Formula & Symmetry & System & Method & Remark & Result \\
\hline
LaTlI & - & point defect V(La)[0] in a sheet, 24 atoms per supercell & PBEsol & doubtful & net spin moment of the cell 0.967 μB; largest spin moment on one atom 0.090 μB \\
ScAgZn2 & Fm-3m & (110) surface, 4.5 Å film & LDA & - & work function 4.3 eV \\